Simulation summary

crystal; space group; system; method; remark; result
MgCaSe2; R3m; -; DFT-PBEsol; -; "elastic constant C13 26.76 GPa; elastic constant C33 133.3 GPa; elastic constant C44 28.12 GPa; Poisson's ratio (Hill average) 0.261; longitudinal speed of sound in a polycrystal 4.976 km/s; transverse speed of sound in a polycrystal 2.831 km/s"
In5AgLa; P4/mmm; -; DFT-PBEsol; -; formation energy -0.31 eV/atom
Zr2PdSb3; P-4m2; -1.5% biaxial strain in the (001) plane; DFT-HSE06; -; volume 21.8 Å³/atom
LaNaS2; R-3m; -; LDA+U; -; theoretical smallest direct gap 2.741 eV
Co4NbTa3Ge4; P-43m; uniaxial [110] strain of -0.5%; DFT-HSE06; -; lowest optical phonon at the zone centre (negative if imaginary) 120.1 cm⁻¹
GaLi3; Fm-3m; ε_biax = -1.2% in the (110) plane; MVS; -; "density of states within about 0.2 eV of the Fermi level 0.361 states/eV per atom; mean Fermi velocity 8.888 10⁵ m/s"
CoSc4; I4/m; -; DFT-HSE06; -; theoretical band gap 0.00 eV
Al4RhSrSi2; P4/mmm; -; DFT (LDA); -; density of states within about 0.2 eV of the Fermi level 0.218 states/eV per atom
Cu4SnGeS6; Cm; +1% biaxial strain in the (100) plane; HSEsol; -; theoretical smallest direct gap 0.524 eV
W2Y2O9; P-1; -; DFT-PBEsol; -; "lattice constant a 6.623 Å; lattice constant b 6.969 Å; lattice constant c 7.293 Å; density 7.258 g/cm³; mean distance to the nearest neighbour 1.915 Å"
BiLiF6; P312; -; PET-MAD-S 1.6 (machine-learned potential); without LO-TO splitting; highest zone-center phonon frequency 545 cm-1
AgNaF2; P21/m; -; DFT-PBEsol; -; formation energy -1.78 eV/atom
C2Cl4S2; P21/c; external pressure of 1.5 GPa; DD-RSH-CAM; -; theoretical smallest direct gap 5.526 eV
LiCaSr; P4/nmm; -; DFT-PBEsol; doubtful; density of states within about 0.2 eV of the Fermi level 1.036 states/eV per atom
SiGeN2; Pmn21; -; DFT-r2SCAN; -; volume 13.6 Å³/atom
TiGaSi; Cmcm; -0.8% uniaxial strain along [010]; DFT-PBEsol; -; theoretical band gap 0.00 eV
SnCuYS3; Ama2; -; DFT-PBEsol; -; hole mass (harmonic mean over directions) 0.668 m_e
Al2RhPt; I4/mmm; -; vdW-DF2; -; formation energy -0.94 eV/atom
GaCd2AgTe4; I-42m; ε_biax = +1% in the (001) plane; DFT-HSE06; -; "theoretical smallest direct gap 1.299 eV; energy relative to the unstrained cell 0.906 meV/atom; mean in-plane stress, positive in tension 0.433 GPa"
AgRbCl2; P4/nmm; -; DFT (LDA); without LO-TO splitting; highest zone-center phonon frequency 265 cm-1
ZnLiFrPo2; I-4m2; -; HISS; -; theoretical band gap 1.54 eV
Ta4AlW5; P4/mmm; -0.5% biaxial strain in the (001) plane; SevenNet-0 (machine-learned potential); -; volume 16.8 Å³/atom
CuAgBa2; P4/mmm; -; r²SCAN+D3(BJ); -; formation energy -0.02 eV/atom
W2Zr2C3; R-3m; -; DFT-PBEsol; -; "lowest optical phonon at the zone centre (negative if imaginary) 80.33 cm⁻¹; resistivity from phonons at 300 K (in the basal plane) 46.36 μΩ cm; resistivity from phonons at 300 K (along c) 64.45 μΩ cm; electron-phonon coupling constant λ 0.666; electrons' mean free path at 300 K 4.254 nm"